DFT results

PBEsol run on Zn3InAlSe5S (space group R3) finished: volume per atom = 23 Å³ per atom
HSEsol run on MnAlSi (space group Pnma) finished: calculated band gap = 1.9 eV
r2SCAN run on Mg2Ni4AsP3 (space group Amm2), +5.4% [100]/[001] shear strain finished: average nearest-neighbor distance ⟨dNN⟩ = 2.353 Å, shortest bond length from As to its first coordination sphere = 2.321 Å, longest As bond length in the first coordination shell = 2.374 Å
PBEsol+D3(BJ) run on KAlSeTe (space group I2_12_12_1) (remark: doubtful: it relaxed to a cell whose proportions differ from the given one's by over 8%) finished: volume per atom = 30 Å³ per atom
r2SCAN run on cristobalite-type PNO (space group I2_12_12_1), uniaxially strained by -1.6% along [100] finished: volume per atom = 12 Å³ per atom
SevenNet-0 (machine-learned potential) run on Cu2Al2SO3 (space group Cm) finished: compression modulus = 115 GPa
LDA run on CsZnP (space group P6_3/mmc) (remark: without LO-TO splitting) finished: highest-frequency Γ mode without LO–TO splitting = 331 cm-1
r2SCAN+D3(BJ)-ATM run on Hg3STe2 (space group Cc) finished: formation enthalpy = -0.2 eV/atom